Within rev-vdW-DF2, Al(CH3)(ads) on Ru(0001) is found to have a shortest interfacial Al–Ru bond, adsorbate Al to surface Ru of 2.56 Å, an Al–C bond distance in the adsorbate of 1.96 Å and a C–H bond distance in the adsorbate of 1.10 Å.